First-principles data

| crystal | space group | system | observed | functional | remark | formation energy [eV per atom] |
|---|---|---|---|---|---|---|
| NaAgBrI | #160 | - | - | PBE+D3 | doubtful: it includes the strain energy of another functional's geometry | -1.02 |
| MnTiO₃ | #161 | - | MnTiO3 (R-3): formation enthalpy = -1358.5 kJ/mol (298 K) | DFT (r2SCAN) | not the ground state; doubtful: it includes the strain energy of another functional's geometry | -2.81 |
| MgZn₃S₃Se | #6 | - | - | DFT-PBE | - | -0.92 |
| In2Ga | Cmcm | - | - | DFT-PBEsol | - | 0.04 |
| Na₄Cr₃FeO₈ | #5 | - | - | PBE+U | - | -2.15 |
| SiSeBr₂ | #12 | - | - | DFT (LDA) | doubtful: it includes the strain energy of another functional's geometry | -0.28 |
| Mo4S5Se3 | Pm | Pm order with 35% unlike pairs | - | PBE+D3(BJ) | - | -0.89 |
| Au2CuSn | P-6m2 | - | - | DFT-PBE | - | 0.06 |
| Ge₄SSe₃ | #25 | - | - | rev-vdW-DF2 | - | -0.25 |
| BaMnPSb | #139 | - | - | SevenNet-0 (machine-learned potential) | - | -0.65 |
| Au5CuSn6 | P-3m1 | - | - | DFT-PBE | - | -0.18 |
| WMoO₆ | #25 | - | - | DFT-PBEsol | - | -2.10 |
| GeCr2SiSe6 | R3 | - | - | r2SCAN+rVV10 | - | -0.62 |
| Tb₃Co₂Si₃ | #63 | - | - | DFT-PBE | - | -0.73 |
| Mg3B5C | Amm2 | - | - | PET-OMAD-S (machine-learned potential) | - | -0.13 |
| RbFeRhF₆ | #74 | - | - | PBE+U | - | -2.44 |
| Pb₂TiSnO₆ | #25 | - | - | DFT-PBE | doubtful: it includes the strain energy of another functional's geometry | -1.81 |
| ZrTiS2Se2 | P-3m1 | - | - | PBE+D3(BJ) | - | -1.33 |
| In₅Al₂P₄As₃ | #160 | - | - | DFT (r2SCAN) | doubtful: it includes the strain energy of another functional's geometry | -0.43 |
| Sr2Fe2O5 | P4/mmm | spins ferromagnetic | Sr2Fe2O5 (Ima2): formation enthalpy = -509.6 kcal/mol (298 K) | DFT-PBEsol | doubtful: it includes the strain energy of another functional's geometry | -2.07 |
| Al₃B₅N₈ | #156 | - | - | PET-OMat-S (machine-learned potential) | doubtful: it includes the strain energy of another functional's geometry | -0.58 |
| Hf4TiB5 | Immm | - | - | LAK | doubtful: it includes the strain energy of another functional's geometry | -0.36 |
| Ga₃AlAs₄ | #8 | - | - | r2SCAN+D3(BJ) | doubtful: it includes the strain energy of another functional's geometry | -0.47 |
| CdHgSTe | #160 | - | - | DFT (LDA) | - | -0.31 |